Calculated properties

| Compound | Symmetry | Case | Theory | Remark | Energy of formation [eV/atom] |
|---|---|---|---|---|---|
| Nb₃MoCN₂ | No. 71 | - | vdW-DF3-opt2 | doubtful: it includes the strain energy of another functional's geometry | -0.90 |
| Zn₃SSeTe | No. 44 | - | PET-OMAD-S (machine-learned potential) | - | -0.60 |
| PtSbAs | No. 14 | - | TM | doubtful: it includes the strain energy of another functional's geometry | -0.44 |
| ordered Ga₀.₁₂₅Al₀.₈₇₅Sb | No. 25 | - | r²SCAN | - | -0.25 |
| MoWTl₂O₈ | No. 71 | - | r²SCAN | - | -1.54 |
| SrRuSi2 | P21/m | - | PET-OMAD-S (machine-learned potential) | - | -0.62 |
| CaMgTe2Mo2O12 | P-4 | - | SOGGA11 | doubtful: it includes the strain energy of another functional's geometry | -1.60 |
| Ti8Zn | I4/mmm | - | r²SCAN | - | -0.02 |
| BaLaAu₄ | No. 119 | - | HSE | doubtful: it includes the strain energy of another functional's geometry | -0.69 |
| MnSn4Te5 | I4 | - | r²SCAN | not the ground state | -0.30 |
| Hf₄TiMoSi₄ | No. 83 | - | mBEEF | - | -0.75 |
| Li₂CdTl | No. 216 | - | MACE-MPA-0 (machine-learned potential) | - | -0.23 |
| FeRu₅Sn₆ | No. 12 | - | GGA-PBEsol | - | -0.04 |
| MnFePd₄Al₈ | No. 10 | - | LAK | doubtful: it includes the strain energy of another functional's geometry | -0.49 |
| Ag₃Zn₃Ga₂ | No. 12 | - | r2SCAN+SOC | doubtful: it includes the strain energy of another functional's geometry | 0.02 |
| MoTe₂ | - | isolated sheet | LDA | doubtful: it includes the strain energy of another functional's geometry | -0.14 |
| Ta₆W₅Al | No. 71 | - | r2SCAN+rVV10 | - | -0.12 |
| Mg₉Si₅ | No. 176 | - | PET-MAD-S 1.6 (machine-learned potential) | - | -0.11 |
| In3GaSe4 | Cm | - | rVV10 | - | -0.49 |
| CoCuAl₂ | No. 225 | - | SevenNet-0 (machine-learned potential) | - | -0.41 |
| MoVC₂ | No. 164 | - | PET-OMat-S (machine-learned potential) | - | -0.15 |
| Cu₂ZnGa₂Se₂S₃ | No. 8 | - | LDA | - | -0.63 |
| VCd₃Ga₃ | No. 166 | - | PET-MAD-S 1.6 (machine-learned potential) | - | 0.06 |
| TiAgIn | No. 194 | - | r2SCAN+D3(BJ) | - | -0.07 |